With r2SCAN meta-GGA, we obtain for W2Ta (space group C2/m, monoclinic) an electronic DOS in a window of about ±0.2 eV centered on the Fermi energy of 0.408 states/eV per atom. With r2SCAN meta-GGA, we obtain for a (1 0 0)-oriented surface of InAg3Ca (space group I4mm, tetragonal) (10.3 Å thick layer) an electronic DOS in a window of about ±0.2 eV centered on the Fermi energy of 0.492 states/eV per atom. With HISS, we obtain for CuSr2 (space group I4/mcm, tetragonal) an electronic DOS in a window of about ±0.2 eV centered on the Fermi energy of 0.667 states/eV per atom. With HSE06 hybrid DFT, we obtain for Ti5AuIn4 (space group P4/mmm) an electronic DOS in a window of about ±0.2 eV centered on the Fermi energy of 0.600 states/eV per atom. With HSE06 hybrid DFT, we obtain for PtLa3Te2 (space group I4/mmm, tetragonal) an electronic DOS in a window of about ±0.2 eV centered on the Fermi energy of 0.545 states/eV per atom. With DFT-LDA, we obtain for Ga4Rh (space group P-421c, tetragonal) an electronic DOS in a window of about ±0.2 eV centered on the Fermi energy of 0.282 states/eV per atom. With HSE12, we obtain for the (11-20) surface of Po (space group R-3m) (11.9 Å film) (remark: doubtful) an electronic DOS in a window of about ±0.2 eV centered on the Fermi energy of 0.426 states/eV per atom. With HSE06 hybrid DFT, we obtain for UB2C (space group Pmma, orthorhombic) an electronic DOS in a window of about ±0.2 eV centered on the Fermi energy of 0.662 states/eV per atom.